PbCuLi2 (space group F-43m, #216) / r2SCAN meta-GGA / density of states within about 0.2 eV of the Fermi level 0.256 states/eV per atom / mean Fermi velocity 10.29 10⁵ m/s / shear modulus (Hill average) 29.22 GPa / Young's modulus (Hill average) 73.40 GPa / elastic constant C11 68.18 GPa / elastic constant C12 41.14 GPa
AlB2-type LuB2 / DFT (PBEsol) / density of states within about 0.2 eV of the Fermi level 0.289 states/eV per atom / mean Fermi velocity 6.887 10⁵ m/s / shear modulus (Hill average) 185.0 GPa / Young's modulus (Hill average) 417.8 GPa / elastic constant C11 451.4 GPa / elastic constant C12 49.45 GPa
Ti2In (space group I4/mmm) / r2SCAN meta-GGA / density of states within about 0.2 eV of the Fermi level 1.071 states/eV per atom / mean Fermi velocity 2.643 10⁵ m/s / Drude plasma energy (mean over directions) 3.882 eV / Drude plasma energy (in the basal plane) 4.138 eV / resistivity times mean free path, ρλ (mean over directions) 11.16 10⁻¹⁶ Ω m² / resistivity times mean free path, ρλ (in the basal plane) 9.554 10⁻¹⁶ Ω m²
K (space group Im-3m, #229), -2.4% equibiaxial strain in (110), other strain components zero / DFT (PBE) / density of states within about 0.2 eV of the Fermi level 0.653 states/eV per atom / mean Fermi velocity 8.935 10⁵ m/s / Drude plasma energy (mean over directions) 4.672 eV / resistivity times mean free path, ρλ (mean over directions) 19.78 10⁻¹⁶ Ω m² / energy relative to the unstrained cell 3.776 meV/atom / mean in-plane stress, positive in tension -0.421 GPa; vs experiment: unstrained K (Im-3m): plasma energy = 3.9 eV
Ta2CoNi (space group Pmmm) / DFT (PBEsol) / density of states within about 0.2 eV of the Fermi level 0.985 states/eV per atom / mean Fermi velocity 3.993 10⁵ m/s / shear modulus (Hill average) 58.82 GPa / Young's modulus (Hill average) 162.8 GPa / Drude plasma energy (mean over directions) 6.171 eV / resistivity times mean free path, ρλ (mean over directions) 6.158 10⁻¹⁶ Ω m²
AlAg (space group Pmmn, #59) / PBE+rVV10L / density of states within about 0.2 eV of the Fermi level 0.243 states/eV per atom / mean Fermi velocity 9.330 10⁵ m/s
WMoGeSi3 (space group P4mm) / DFT (PBEsol) / density of states within about 0.2 eV of the Fermi level 0.102 states/eV per atom / Drude plasma energy (mean over directions) 2.540 eV / Drude plasma energy (in the basal plane) 2.360 eV / Drude plasma energy (along c) 2.867 eV / resistivity times mean free path, ρλ (mean over directions) 49.30 10⁻¹⁶ Ω m² / resistivity times mean free path, ρλ (in the basal plane) 56.14 10⁻¹⁶ Ω m²
Mg2LiP2 (space group I4/mmm, #139) / DFT (PBEsol) / density of states within about 0.2 eV of the Fermi level 0.356 states/eV per atom / Drude plasma energy (mean over directions) 3.796 eV / Drude plasma energy (in the basal plane) 3.711 eV / Drude plasma energy (along c) 3.962 eV / resistivity times mean free path, ρλ (mean over directions) 18.87 10⁻¹⁶ Ω m² / resistivity times mean free path, ρλ (in the basal plane) 19.67 10⁻¹⁶ Ω m²
Pb (space group Im-3m) / DFT (PBEsol) / density of states within about 0.2 eV of the Fermi level 0.577 states/eV per atom / mean Fermi velocity 13.45 10⁵ m/s
TiNb2C3 (space group P-3m1) / r2SCAN meta-GGA / density of states within about 0.2 eV of the Fermi level 0.324 states/eV per atom / shear modulus (Hill average) 209.4 GPa / Young's modulus (Hill average) 507.7 GPa / elastic constant C11 570.3 GPa / elastic constant C12 146.6 GPa / elastic constant C13 168.2 GPa
Li2Mg (space group Fd-3m, #227) / PW91 / density of states within about 0.2 eV of the Fermi level 0.526 states/eV per atom
NaCl-type LaS / rev-vdW-DF2 / density of states within about 0.2 eV of the Fermi level 0.581 states/eV per atom / mean Fermi velocity 6.826 10⁵ m/s / Drude plasma energy (mean over directions) 5.728 eV / resistivity times mean free path, ρλ (mean over directions) 11.12 10⁻¹⁶ Ω m²
B1 LaSe, (001) in-plane biaxial strain of +1% / DFT (PBEsol) / density of states within about 0.2 eV of the Fermi level 0.614 states/eV per atom / mean Fermi velocity 6.661 10⁵ m/s / Drude plasma energy (mean over directions) 5.407 eV / Drude plasma energy (in the basal plane) 5.359 eV / Drude plasma energy (along c) 5.502 eV / resistivity times mean free path, ρλ (mean over directions) 11.94 10⁻¹⁶ Ω m²
CuRh (space group P3m1, #156) / DFT (PBE) / density of states within about 0.2 eV of the Fermi level 1.047 states/eV per atom / mean Fermi velocity 3.405 10⁵ m/s / Drude plasma energy (mean over directions) 5.790 eV / Drude plasma energy (in the basal plane) 6.123 eV / Drude plasma energy (along c) 5.060 eV / resistivity times mean free path, ρλ (mean over directions) 7.197 10⁻¹⁶ Ω m²
Mg3BPb (space group Pm-3m, #221) / LDA (VWN) / density of states within about 0.2 eV of the Fermi level 0.516 states/eV per atom
Al2CuCo (space group Fm-3m, #225) / DFT (PBEsol) / density of states within about 0.2 eV of the Fermi level 0.511 states/eV per atom / mean Fermi velocity 5.562 10⁵ m/s / shear modulus (Hill average) 70.56 GPa / Young's modulus (Hill average) 184.7 GPa / elastic constant C11 202.8 GPa / elastic constant C12 139.8 GPa